DFT results

lead(II) oxide in Pmn21, no. 31, (010) in-plane biaxial strain of -1.6% by rev-vdW-DF2 => a-axis lattice constant 3.472 Å, lattice parameter b 6.127 Å, c lattice constant 3.514 Å, density 9.917 g/cm^3, mean nearest-neighbor separation 2.253 Å, distance from lead to the closest atom in its first coordination shell 2.253 Å [expt.: unstrained PbO (red, tetragonal (litharge), P4/nmm): density 9.35 g/cm³ (303 K, X-ray)]